Calculated properties

At the GGA-PBEsol level, LaZnAl3 [I-4m2] (on the lattice of LaZnGa3) shows a mean NN distance of 2.663 Å and an average distance from the Al site to the atoms in its nearest-neighbour shell of 2.538 Å.

According to HSE, Cd₂CsP₂Rb [P4mm] has a volume per atom of 29 A^3/atom.

At the r²SCAN level, CaMgTe2 [P4/mmm] shows a bulk modulus B of 44 GPa.

At the GGA-PBEsol level, AlMo₂W [Ama2] shows a softest optical mode frequency at q = 0 (negative if unstable) of 133.5 1/cm, an electron-phonon coupling constant λ of 0.343 and an electron mean free path λ (300 K) of 6.618 nm.

According to vdW-DF3-opt2, HfO2 [Pa-3] (on the lattice of PtO2) has a largest normal-mode wavenumber at the simulation cell's Brillouin-zone center of 812.5 1/cm.

At the HSE level, AlCuNbRu [F-43m] shows an electronic density of states near the Fermi level (within about 0.2 eV) of 0.732 states/eV per atom, an average Fermi velocity of 3.337 10⁵ m/s, a Voigt–Reuss–Hill shear modulus of 50.45 GPa, a Hill-averaged Young's modulus of 139.7 GPa and a polycrystalline Poisson's ratio ν (Hill average) of 0.385.

According to r²SCAN, Hg₃MgSe₄ [P-43m] has an average κ_L at 300 K of 0.641 W m⁻¹ K⁻¹ and an average lattice thermal conductivity of the isotopically pure crystal at 300 K of 0.641 W m⁻¹ K⁻¹.

According to WC, AgGe₂Ta [P4/nmm] has a formation energy of -0.1 eV/atom.